compound	space group	case	functional	result
monoclinic TiHf2S5Se	Cm	uniaxial [100] strain of +3%	r2SCAN+D3(BJ)	maximum first-shell bond length around selenium 2.647 Å; average transverse strain -0.545 %
monoclinic CdCa4SrSe6	C2/m	biaxial ε∥ = -3.6%, (010) plane	r²SCAN	maximum first-shell bond length around selenium 3.032 Å; strain perpendicular to the (010) plane 2.872 %
monoclinic Al2Cu2SeS3	C2	uniaxial [010] strain of -1%	HSE06	maximum first-shell bond length around selenium 2.453 Å; average transverse strain 0.365 %
orthorhombic Cu2GeSe3	Imm2	-1% biaxial strain in the (010) plane	r²SCAN	maximum first-shell bond length around selenium 2.492 Å; strain perpendicular to the (010) plane 0.755 %
PbCd3Se3Te	Pmm2	+3% biaxial strain in the (010) plane	r²SCAN	maximum first-shell bond length around selenium 2.987 Å; strain perpendicular to the (010) plane -3.466 %
monoclinic ordered As2Se1.5Te1.5	Cm	biaxial ε∥ = -1%, (100) plane	r2SCAN+D3(BJ)	maximum first-shell bond length around selenium 2.962 Å; strain perpendicular to the (100) plane 0.840 %
triclinic Ga2MgSe3Te	P1	uniaxial [010] strain of +1.5%	r²SCAN	maximum first-shell bond length around selenium 2.605 Å; average transverse strain -0.469 %
monoclinic WZnSe4	C2/c	pressurized to 3 GPa	rVV10	maximum first-shell bond length around selenium 2.737 Å; relative change in volume ΔV/V0 -9.075 %
monoclinic CdZnSSe	Cm	pressurized to 1.5 GPa	r²SCAN	maximum first-shell bond length around selenium 2.636 Å; relative change in volume ΔV/V0 -2.256 %
triclinic ordered ScTe0.5Se1.5	P1	biaxial ε∥ = -1.5%, (010) plane	r²SCAN	maximum first-shell bond length around selenium 2.782 Å; strain perpendicular to the (010) plane 1.159 %
monoclinic ZrLiNaSe3	C2/m	biaxial ε∥ = +1.6%, (001) plane	HSE06	maximum first-shell bond length around selenium 3.000 Å; strain perpendicular to the (001) plane -0.942 %
Pb3SeTe2	Immm	+2% biaxial strain in the (001) plane	HSE06	maximum first-shell bond length around selenium 3.274 Å; strain perpendicular to the (001) plane -1.338 %
orthorhombic Li2GeSe3	Imm2	biaxial ε∥ = +2%, (001) plane	HSE06	maximum first-shell bond length around selenium 2.643 Å; strain perpendicular to the (001) plane -2.228 %
α-As2Se3	-	biaxial ε∥ = +2.25%, (010) plane	r2SCAN+D3(BJ)	maximum first-shell bond length around selenium 2.456 Å; strain perpendicular to the (010) plane -1.014 %
orthorhombic SnPbSeTe	Amm2	biaxial ε∥ = -1%, (010) plane	r2SCAN+rVV10	maximum first-shell bond length around selenium 2.666 Å; strain perpendicular to the (010) plane 0.678 %
Ti3Se2S4	C2/m	at 1 GPa	r2SCAN+D3(BJ)	maximum first-shell bond length around selenium 2.542 Å; relative change in volume ΔV/V0 -2.788 %